First-principles data

Mg4AuCu [I422], neutral Au-on-Mg antisite defect (AuMg), vs. pure elements, 48 atoms/cell by r2SCAN+SOC (remark: doubtful: it includes the strain energy of another functional's geometry) => formation energy -0.18 eV
Sc5AgSe4S4 [Imm2] by N12 => volume 22.6 Å³/atom
(100) CdSn4Te5 surface [I4/m], film 9.8 angstroms in thickness by GGA-PBEsol => electron affinity 4.06 eV
HfZr2S3Se3, sheet by r2SCAN meta-GGA => calculated widest gap near the Fermi level 1.126 eV, calculated gap between filled and empty levels 1.126 eV
(001) orthorhombic MnCoGe surface, film 3.5 angstroms in thickness by GGA-PBEsol => density of states within about 0.2 eV of the Fermi level 1.001 states/eV per atom, spin polarisation near the Fermi level -47.91 %, largest spin moment on one atom 3.175 μB
ZrSn4S2Se8 [Cm], 2D sheet, 2-layer stack by HSE06+D3(BJ) => electron affinity 5.51 eV
RbSe [P-62m] by r2SCAN meta-GGA => formation energy -1.11 eV/atom
(001) CoS2Cl2 surface [C2/m], film 20.9 angstroms in thickness by LDA+U (remark: doubtful: it includes the strain energy of another functional's geometry) => surface energy 0.56 J/m2
V6Mo2Mn [C2/m], (010) surface, 6.4 Å film by GGA-PBEsol => calculated band gap 0.00 eV
Ba2LaCu5S6 [C2/m], substitutional N impurity at the S site (NS) (3-fold site), 1 of 12 replaced by r2SCAN+D3(BJ) => substitution energy 3.15 eV
CaC2N2S2 [C2/c], Y substituting for Ca, 25% Y by BEEF-vdW => largest spin moment on one atom 0.318 μB
(110) ordered Mg0.5Zn0.5Sc surface [P4mm], film 6.6 angstroms in thickness by GGA-PBEsol => surface energy 1.14 J/m2